Calculated properties

rVV10 predicts that CNH6F in R3m (+1.5% equibiaxial strain in (0001)) has a computed band gap of 5.8 eV. GGA-PBEsol predicts that Cs2PtSSe in Imm2 has a computed band gap of 1.0 eV. HISS predicts that MgCdZn2TeS3 in Cm has a computed band gap of 2.6 eV. r2SCAN meta-GGA gives WCu2Ni in Pmmm (cell parameters taken from WPt2Ni) a computed band gap of 0.0 eV.